First-principles data

According to optB88-vdW//rev-vdW-DF2, CH3CH(CH3)OH adsorbed on Rh(111) precovered with 9.9 F per nm² (1.01 nm² cell) (remark: the same calculation in rev-vdW-DF2 missed its lab check on clean surfaces) has an adsorption energy (negative values indicate binding) of -1.71 eV and a shift in adsorption energy vs. the clean surface (positive if weaker) of -0.81 eV.
At the RPBE-D3//r2SCAN+rVV10 level, SiH2(NHtBu)2 adsorbed on fluorinated bixbyite Y2O3(111), with 3.1 bridging F per nm² (coverage 0.52 per nm², intact) (remark: not checked against measurements) shows an E_ads (negative for stable adsorption) of -1.70 eV.
According to ωB97M-V//r2SCAN+rVV10, SF6 adsorbed on bare β-Si3N4(0001) (coverage 0.67 per nm², intact) (remark: not checked against measurements; the surface is metastable, as it has a lower form; at best metastable, as a reacted form is lower in r2SCAN+rVV10) has an E_ads (negative for stable adsorption) of -0.45 eV.
According to RPBE//rev-vdW-DF2, (CH3)2NNH2 adsorbed on Mo(110) with an I precoverage of 5.3 nm⁻² (supercell area of 1.12 nm²) (remark: the same calculation in rev-vdW-DF2 missed its lab check on clean surfaces) has an adsorption energy (negative values indicate binding) of 0.24 eV and a shift in adsorption energy vs. the clean surface (positive if weaker) of 0.85 eV.
At the HSE06-D3//r2SCAN+rVV10 level, HNMe2 adsorbed on fluorinated α-Al2O3(0001), with 5.1 terminal F and 5.1 bridging F per nm² (molecular adsorbate, areal density 0.73 nm⁻²) (remark: not checked against measurements; a bond of the surface opens) shows an E_ads (negative for stable adsorption) of -1.87 eV.
According to HSE06-D3//r2SCAN+rVV10, BCl3 adsorbed on α-quartz SiO2(10-10) with 7.6 vicinal silanols per nm² (coverage 0.76 per nm², intact) (remark: the same calculation in r2SCAN+rVV10 missed its lab check) has an E_ads (negative for stable adsorption) of -0.75 eV.
At the rev-vdW-DF2 level, MoO2Cl2 adsorbed on Si-terminated tetragonal MoSi2(112) precovered with 4.0 N(CH3)2 per nm² (1.24 nm² cell) (remark: this method missed its lab check on clean surfaces; the surface itself rearranges; it may split as it lands) shows an adsorption energy (negative values indicate binding) of -2.66 eV.
According to r2SCAN+rVV10//rev-vdW-DF2, IrCl(CO)3 adsorbed on NH-precovered Ir(111) with 5.8 NH per nm² (supercell area of 1.03 nm²) (remark: the same calculation in rev-vdW-DF2 missed its lab check on clean surfaces; a bond is so stretched that an adsorbate may be little more than its pieces; the layer rearranges into a higher form than its reference, and a lower one may exist) has an adsorption energy (negative values indicate binding) of -3.38 eV.
According to r2SCAN+rVV10, MoO2Cl2 on clean GaP(110) (molecular adsorbate, areal density 0.80 nm⁻²) (remark: this method missed its lab check) has an E_ads (negative for stable adsorption) of -1.65 eV.
At the ωB97M-V//r2SCAN+rVV10 level, CoCp2 adsorbed on bare GaN(10-10) (molecular adsorbate, areal density 1.01 nm⁻²) (remark: not checked against measurements; partly dissociated, with a bond stretched by over 18%) shows an E_ads (negative for stable adsorption) of -1.52 eV.
At the r2SCAN+rVV10 level, BCl3 adsorbed on bare Cu(110) (coverage 0.93 per nm², intact) (remark: this method missed its lab check) shows an E_ads (negative for stable adsorption) of -1.39 eV.
At the HSE06-D3//r2SCAN+rVV10 level, NF3 adsorbed on bare Cu2O(111) (coverage 0.81 per nm², intact) (remark: not checked against measurements; at best metastable, as a reacted form is lower in r2SCAN+rVV10) shows an E_ads (negative for stable adsorption) of -0.44 eV.
According to r2SCAN+rVV10//rev-vdW-DF2, SiH3CH3 adsorbed on Si-terminated CoSi2(111) precovered with 2.7 Me-amd per nm² (1.49 nm² cell, Me-amd: N,N'-dimethylacetamidinate) (remark: the same calculation in rev-vdW-DF2 missed its lab check on clean surfaces; the layer rearranges into a lower form than its reference; the layer has a lower arrangement that the search missed) has an adsorption energy (negative values indicate binding) of -0.47 eV.
At the rev-vdW-DF2 level, SiH2I2 on Si-terminated NiSi2(111) with 15.6 preadsorbed Si atoms per nm² (supercell area of 1.15 nm²) (remark: this method missed its lab check on clean surfaces) shows an adsorption energy (negative values indicate binding) of -0.49 eV and a shift in adsorption energy vs. the clean surface (positive if weaker) of 0.05 eV.
According to RPBE//rev-vdW-DF2, Al(N(CH3)2)3 adsorbed on Al-terminated RuAl(100) precovered with 1.9 dmbd per nm² (1.61 nm² cell, dmbd: 2,3-dimethylbutadiene) (remark: the same calculation in rev-vdW-DF2 missed its lab check on clean surfaces) has an adsorption energy (negative values indicate binding) of 0.42 eV.
At the optB88-vdW//rev-vdW-DF2 level, Al(CH3)3 adsorbed on Al/Sc-terminated Al3Sc(111) precovered with 2.5 Me-amd per nm² (2.03 nm² cell, Me-amd: N,N'-dimethylacetamidinate) (remark: the same calculation in rev-vdW-DF2 missed its lab check on clean surfaces; the layer rearranges into a higher form than its reference, and a lower one may exist) shows an adsorption energy (negative values indicate binding) of -1.22 eV.
At the rev-vdW-DF2 level, CO adsorbed on Al-terminated D023-ZrAl3(110) (remark: this method missed its lab check) shows an adsorption energy (negative values indicate binding) of -1.08 eV and an energy of formation from CH4(g), H2O(g) and H2(g) of 1.67 eV.
At the rev-vdW-DF2 level, SiH4/PtSi(011) (b < a < c setting, Si-terminated) with 17.7 Pt/nm² preadsorbed (supercell area of 1.58 nm²) (remark: this method missed its lab check on clean surfaces; an adsorbed state may be short-lived; it may split as it lands) shows an adsorption energy (negative values indicate binding) of -0.26 eV and a shift in adsorption energy vs. the clean surface (positive if weaker) of -0.04 eV.
At the RPBE-D3//r2SCAN+rVV10 level, SiMe3(NHSiMe3) adsorbed on amorphous HfO2 with 6.7 F per nm² (molecular adsorbate, areal density 0.84 nm⁻²) (remark: not checked against measurements; one small patch, and a learned potential made the glass; the surface is metastable, as it has a lower form) shows an E_ads (negative for stable adsorption) of -1.32 eV.
According to optB88-vdW//rev-vdW-DF2, WCl5 adsorbed on Si-terminated tetragonal WSi2(112) precovered with 3.2 N(CH3)2 per nm² (1.24 nm² cell) (remark: the same calculation in rev-vdW-DF2 missed its lab check on clean surfaces) has an adsorption energy (negative values indicate binding) of -2.07 eV and a shift in adsorption energy vs. the clean surface (positive if weaker) of 0.82 eV.
At the r2SCAN+rVV10//rev-vdW-DF2 level, Al(CH3)3 adsorbed on Ru(10-15) precovered with 1.8 acac per nm² (1.69 nm² cell, acac: acetylacetonate) (remark: the same calculation in rev-vdW-DF2 missed its lab check on clean surfaces) shows an adsorption energy (negative values indicate binding) of -3.09 eV.
At the r2SCAN+rVV10 level, CF4 adsorbed on bare Al(111) (coverage 0.91 per nm², intact) (remark: this method missed its lab check) shows an E_ads (negative for stable adsorption) of -0.16 eV.
According to r2SCAN+rVV10//rev-vdW-DF2, MoCl4* on Mo3Si(110) (Si-terminated) with 7.4 Cl per nm² pre-adsorbed (supercell area of 1.35 nm²) (remark: the same calculation in rev-vdW-DF2 missed its lab check on clean surfaces; the layer rearranges into a higher form than its reference, and a lower one may exist) has an adsorption energy (negative values indicate binding) of -0.35 eV.
According to rev-vdW-DF2//r2SCAN+rVV10, TaCl5 on hydroxyl-covered wurtzite ZnO(0001), bridging OH density 5.6 nm⁻² (molecular adsorbate, areal density 0.92 nm⁻²) (remark: not checked against measurements; the slab has an unscreened polarization field; at best metastable, as a reacted form is lower in r2SCAN+rVV10; a bond of the surface opens) has an E_ads (negative for stable adsorption) of -3.67 eV.
At the optB88-vdW//rev-vdW-DF2 level, SiH2Cl2 adsorbed on Si-terminated IrSi(011) (axes b < a < c) precovered with 2.5 CH2CHCH2 per nm² (1.57 nm² cell) (remark: the same calculation in rev-vdW-DF2 missed its lab check on clean surfaces) shows an adsorption energy (negative values indicate binding) of -0.49 eV.
According to rev-vdW-DF2//r2SCAN+rVV10, ZnEt2 adsorbed on bare monoclinic WO3(001) (molecular adsorbate, areal density 0.92 nm⁻²) (remark: not checked against measurements; the gap nearly closes, so it's sensitive to the cell and method; at best metastable, as a reacted form is lower in r2SCAN+rVV10) has an E_ads (negative for stable adsorption) of -0.78 eV.
According to RPBE-D3//r2SCAN+rVV10, SiMe3Cl adsorbed on bare tetragonal SrTiO3(001), TiO2-ended (molecular adsorbate, areal density 0.83 nm⁻²) (remark: not checked against measurements; the real surface's reconstruction is left out; at best metastable, as a reacted form is lower in r2SCAN+rVV10) has an E_ads (negative for stable adsorption) of -0.74 eV.
At the rev-vdW-DF2 level, adsorbed Ni(CH2CHCH2)2 on the Ni-terminated δ-phase Ni2Si(100) slab (lattice parameters b < a < c) with a preadsorbed H coverage of 7.6 nm⁻² (supercell area of 1.05 nm²) (remark: this method missed its lab check on clean surfaces) shows an adsorption energy (negative values indicate binding) of -2.38 eV.
At the RPBE//rev-vdW-DF2 level, Pt(PF3)4* on Pt(111) (remark: the same calculation in rev-vdW-DF2 missed its lab check) shows an adsorption energy (negative values indicate binding) of 0.34 eV and an energy of formation from Pt(s), HF(g), PH3(g) and H2(g) of -5.21 eV.
At the r2SCAN+rVV10//rev-vdW-DF2 level, Ti(CH3)Cl3 adsorbed on Al-terminated Al3Ti(110) precovered with 3.6 CH3CH(CH2)CH3 per nm² (1.4 nm² cell) (remark: the same calculation in rev-vdW-DF2 missed its lab check on clean surfaces) shows an adsorption energy (negative values indicate binding) of -0.55 eV.
According to rev-vdW-DF2, Ti(CH3)Cl3 adsorbed on Al-terminated γ-TiAl(110) precovered with 3.7 CH3CH(CH2)CH3 per nm² (1.37 nm² cell) (remark: this method missed its lab check on clean surfaces; the layer rearranges into a higher form than its reference, and a lower one may exist; may include a further rebuilding of the surface) has an adsorption energy (negative values indicate binding) of -0.42 eV and a shift in adsorption energy vs. the clean surface (positive if weaker) of 1.94 eV.